{"compound": "Sn(OH)Br", "space_group": "C2/m", "method": "r²SCAN + spin-orbit coupling", "spin splitting ΔEVB [meV]": 0.00, "spin-splitting parameter α of the valence band [eV Å]": 0.00, "conduction-band spin splitting [meV]": 0.00, "k-linear conduction-band spin-splitting coefficient [eV Å]": 0.00}
{"compound": "Ir2PdAl8", "space_group": "Immm", "method": "DFT-r2SCAN", "ħω_p [eV]": 4.05, "root-mean-square Fermi velocity [×10⁵ m/s]": 6.39, "ρλ [×10⁻¹⁶ Ω m²]": 21.4, "lowest plasma frequency ωp [eV]": 3.48, "maximum plasma frequency [eV]": 4.75, "product of resistivity and electron mean free path along the most favourable axis [×10⁻¹⁶ Ω m²]": 16.7}
{"compound": "Ni5Ga2Sn", "space_group": "I4/mmm", "method": "DFT-r2SCAN", "hyperbolic spectral bandwidth Δ(ħω) [eV]": 0.00, "average imaginary part of the interband relative permittivity (800–2500 nm)": 48}
{"compound": "CeAc3O6", "space_group": "R-3", "method": "r²SCAN+U", "convex hull distance ΔE_hull [meV per atom]": 16, "D_calc [g/cm3]": 7.65}
{"compound": "KNiOs2O8", "space_group": "C2/m", "system": "Mössbauer signal from 189Os nuclei", "method": "DFT-r2SCAN", "Os Mössbauer isomer shift with respect to the ¹⁸⁹Ir source [mm/s]": -1.67}
{"compound": "TiTaWRu", "space_group": "P4mm", "method": "DFT-r2SCAN", "lightness (L*)": 80, "a* coordinate in CIELAB color space": 1, "CIELAB b* (+ yellow, − blue)": 3, "CIE 1976 a,b chroma": 3}
{"compound": "CaHBr2", "space_group": "C2/m", "method": "r²SCAN+rVV10", "V/N [Å³/atom]": 26.5}
{"compound": "Y3CoAg", "space_group": "P-1", "method": "DFT-r2SCAN", "minimum Co–Co interatomic distance [Å]": 2.23, "shortest Y–Co distance [Å]": 2.76, "minimum Ag–Ag interatomic distance [Å]": 2.80}
{"compound": "Sr3AlP3", "space_group": "Pnma", "method": "r²SCAN+rVV10", "B/G": 1.58, "longitudinal acoustic velocity [km s⁻¹]": 5.02, "sound velocity vT (shear mode) [km s⁻¹]": 2.94, "average speed of sound [km s⁻¹]": 3.26, "Debye temperature (ΘD) [K]": 327, "minimum lattice thermal conductivity κ_min [W/mK]": 0.69}
{"compound": "Ba5Pt2O9", "space_group": "P321", "method": "DFT-r2SCAN", "B/G": 2.43, "longitudinal acoustic velocity [km s⁻¹]": 4.18, "sound velocity vT (shear mode) [km s⁻¹]": 2.15, "average speed of sound [km s⁻¹]": 2.41, "Debye temperature (ΘD) [K]": 281, "minimum lattice thermal conductivity κ_min [W/mK]": 0.72}
{"compound": "Sr2BiSnSe5", "space_group": "Cmc21", "method": "r²SCAN+rVV10", "Fermi-level DOS including spin-orbit effects [per eV per atom]": 0.18}
{"compound": "MgIrGe", "space_group": "Pnma", "method": "DFT-r2SCAN", "remark": "metallic, and in good metals electrons carry most of the heat", "B/G": 2.88, "longitudinal acoustic velocity [km s⁻¹]": 4.63, "sound velocity vT (shear mode) [km s⁻¹]": 2.26, "average speed of sound [km s⁻¹]": 2.54, "Debye temperature (ΘD) [K]": 298, "minimum lattice thermal conductivity κ_min [W/mK]": 0.79}
{"compound": "Ti3PtN", "space_group": "Pm-3m", "method": "DFT-r2SCAN", "Fermi-level DOS including spin-orbit effects [per eV per atom]": 0.50, "cohesive energy with SOC [eV per atom]": 6.12}
{"compound": "Ho3Cu4Si4", "space_group": "Immm", "method": "DFT-r2SCAN", "imaginary part of the interband dielectric function at 3 eV": 17, "imaginary part of the interband dielectric function at 5 eV": 10}
{"compound": "NdCo9Si2", "space_group": "I41/amd", "method": "DFT-r2SCAN", "ħω_p [eV]": 2.30, "root-mean-square Fermi velocity [×10⁵ m/s]": 1.85, "ρλ [×10⁻¹⁶ Ω m²]": 22.3, "lowest plasma frequency ωp [eV]": 2.24, "maximum plasma frequency [eV]": 2.33, "product of resistivity and electron mean free path along the most favourable axis [×10⁻¹⁶ Ω m²]": 21.8}
{"compound": "CHLiO2", "space_group": "C2/c", "method": "r²SCAN+rVV10", "shortest H–C distance [Å]": 1.11, "shortest C–O distance [Å]": 1.25, "shortest Li–O distance [Å]": 1.91}
{"compound": "C17H13AgClN3O4S", "space_group": "P-1", "method": "r²SCAN+rVV10", "stiffness matrix element C11 [GPa]": 31.0, "stiffness matrix element C12 [GPa]": 12.1, "stiffness matrix element C13 [GPa]": 22.2, "stiffness matrix element C22 [GPa]": 28.4, "stiffness matrix element C23 [GPa]": 17.7, "stiffness matrix element C33 [GPa]": 101}
{"compound": "KVSe2", "space_group": "R-3m", "method": "r²SCAN shifted to the HSE06 gap", "long-wavelength refractive index": 2.58, "high-frequency dielectric constant": 6.67, "real refractive index (589 nm)": 2.82, "long-wavelength Δn": 0.359, "birefringence value (Δn) at λ = 589 nm": 0.621, "photon energy hν at the 1 per micron onset of direct absorption [eV]": 1.74}
{"compound": "La2PdSi3", "space_group": "Imm2", "method": "DFT-r2SCAN", "La 5d orbital occupancy per atom": 2.2, "normalized first moment of the occupied La 5d projected density of states about EF [eV]": -2.44, "La 4f orbital occupancy per atom": 0.2, "normalized first moment of the occupied La 4f projected density of states about EF [eV]": -1.79, "Pd 4d orbital occupancy per atom": 9.2, "normalized first moment of the occupied Pd 4d projected density of states about EF [eV]": -3.59}
{"compound": "Sr4TiRuO8", "space_group": "Cmmm", "method": "DFT-r2SCAN", "largest sphere-integrated spin magnetic moment [Bohr magnetons]": 1.09}
{"compound": "CuRhS2", "space_group": "R-3m", "method": "r²SCAN + spin-orbit coupling", "spin splitting ΔEVB [meV]": 0.00, "spin-splitting parameter α of the valence band [eV Å]": 0.00, "conduction-band spin splitting [meV]": 0.00, "k-linear conduction-band spin-splitting coefficient [eV Å]": 0.00}
{"compound": "Hf6CoRh5", "space_group": "Cmmm", "method": "DFT-r2SCAN", "E_form [eV per atom]": -0.80}
{"compound": "CoAlF5", "space_group": "C2/m", "method": "r²SCAN+U", "E_form [eV per atom]": -3.18}
{"compound": "Hf2Ti5In5", "space_group": "C2/m", "method": "DFT-r2SCAN", "largest sphere-integrated spin magnetic moment [Bohr magnetons]": 0.96}